DFT results

intermetallic Ta4Nb3WIr2 in Amm2, no. 38 was studied in MACE-MPA-0 (machine-learned potential), where its enthalpy of formation equals -0.29 eV atom⁻¹. Within PBEsol, the V_Au (q = 0) defect (site 1 of 2) in intermetallic Ba8RhAu4 in R-3m, no. 166 (26 atoms per supercell) is found to have a mean density of states in a window of roughly ±0.4 eV centred on E_F of 0.746 states/eV per atom. Within r2SCAN, a neutral C vacancy (site 3 of 6) in Al4Hf2ZrC6 in R3m (52-atom cell) is found to have a mean density of states in a window of roughly ±0.4 eV centred on E_F of 0.146 states/eV per atom. Within HSE06, the (11-20) face of In2Ga2N3As in R3m, no. 160 (film thickness 3.5 Å) is found to have a theoretical electronic band gap of 2.61 eV.